Calculations on SrAg$_{2}$Ga in R-3m with PBEsol yield a density of states within about 0.2 eV of the Fermi level of 0.486 states/eV per atom and a mean Fermi velocity of 7.122 10⁵ m/s.

With PBE, we obtain for Cr$_{3}$Ge in Pm-3m (under biaxial strain of -0.75% in the (111) plane) a density of states within about 0.2 eV of the Fermi level of 1.361 states/eV per atom, a mean Fermi velocity of 2.363 10⁵ m/s, an energy relative to the unstrained cell of 1.211 meV/atom and a mean in-plane stress, positive in tension of -2.309 GPa.

With PBE, we obtain for PbCu$_{2}$ in I4/mmm (using the MgCu$_{2}$ cell parameters) a density of states within about 0.2 eV of the Fermi level of 0.393 states/eV per atom and a mean Fermi velocity of 8.973 10⁵ m/s.

Calculations on Si3GeSn2 in Imm2 (+2% biaxial strain in the (001) plane, other dimensions held) with RPBE (remark: doubtful) yield a density of states within about 0.2 eV of the Fermi level of 0.052 states/eV per atom.

With PBE, we obtain for Mn3Fe3Sn2N2 in P-4m2 a density of states within about 0.2 eV of the Fermi level of 0.843 states/eV per atom, a spin polarisation near the Fermi level of -0.58 % and a largest spin moment on one atom of 2.187 μB.

With PBE, we obtain for a 2D sheet of TaSe$_{2}$ (tantalum(IV) selenide) a density of states within about 0.2 eV of the Fermi level of 0.793 states/eV per atom.

Calculations on NiAl$_{2}$ in P-3m1 with r2SCAN yield a density of states within about 0.2 eV of the Fermi level of 0.374 states/eV per atom.

Calculations on TlSe (thallium monoselenide) in P6$_{3}$/mmc (under biaxial strain of +0.5% in the (0001) plane) with PBE yield a density of states within about 0.2 eV of the Fermi level of 0.549 states/eV per atom, a mean Fermi velocity of 5.359 10⁵ m/s, an energy relative to the unstrained cell of 0.408 meV/atom and a mean in-plane stress, positive in tension of 0.245 GPa.

With r2SCAN, we obtain for Hf$_{2}$NbTi$_{2}$C$_{5}$ in R3m (under biaxial strain of +1.5% in the (0001) plane, other dimensions fixed) a density of states within about 0.2 eV of the Fermi level of 0.218 states/eV per atom, an energy relative to the unstrained cell of 10.01 meV/atom and a mean in-plane stress, positive in tension of 9.326 GPa.

Calculations on PdAu$_{2}$Al$_{2}$Sb in P-4m2 with LDA yield a density of states within about 0.2 eV of the Fermi level of 0.312 states/eV per atom.

With PBE, we obtain for YNb in Cm (ε_[100] = -3%, uniaxial) a density of states within about 0.2 eV of the Fermi level of 1.232 states/eV per atom, an energy relative to the unstrained cell of 3.430 meV/atom and a uniaxial stress, positive in tension of -1.586 GPa.

With LDA, we obtain for L12 AuCu3 in Pm-3m (+3% uniaxial strain along [001]) a density of states within about 0.2 eV of the Fermi level of 0.284 states/eV per atom, a mean Fermi velocity of 8.299 10⁵ m/s and an energy relative to the unstrained cell of 2.965 meV/atom.

Calculations on WS$_{3}$ (tungsten trisulphide) in Pm-3m with LDA yield a density of states within about 0.2 eV of the Fermi level of 0.609 states/eV per atom and a mean Fermi velocity of 5.642 10⁵ m/s.

With PBE, we obtain for Fe$_{4}$PtNi$_{3}$ in Cmmm a density of states within about 0.2 eV of the Fermi level of 0.626 states/eV per atom, a spin polarisation near the Fermi level of -46.07 % and a largest spin moment on one atom of 2.718 μB.

Calculations on Ba$_{2}$RuTaO$_{6}$ in Fm-3m with PBE yield a density of states within about 0.2 eV of the Fermi level of 0.357 states/eV per atom, a spin polarisation near the Fermi level of -89.29 % and a largest spin moment on one atom of 0.773 μB.

With r2SCAN, we obtain for PdNi$_{3}$ in Cmmm a density of states within about 0.2 eV of the Fermi level of 1.357 states/eV per atom, a mean Fermi velocity of 2.672 10⁵ m/s, a spin polarisation near the Fermi level of -79.67 % and a largest spin moment on one atom of 0.859 μB.